Calculated properties

bare W(110) versus amorphous Si2N2O with 1.7 NH2, 3.4 OH and 3.4 NH per nm², initial uptake of tetrakis(dimethylamido)hafnium after the inhibitor aniline (100 Pa; a layer with a one-molecule gap in each cell wherever it stays), precursor at 10 Pa
functional: transition-state theory on optB88-vdW//r²SCAN+rVV10 (no better than guessing on published processes)
remark: r2SCAN+rVV10 missed its lab check on sticking probabilities; first steps on ideal surfaces, not a film's selectivity; one patch of a glass that a learned potential made; the slab has a lower form; this approach missed its lab check on selectivity; uptake on W(110) may be too high
log10 of the uptake rate on W(110) over that on Si2N2O (150 °C): 0.0
log10 of the uptake rate on W(110) over that on Si2N2O (250 °C): 0.9
log10 of the uptake rate on W(110) over that on Si2N2O (350 °C): 2.8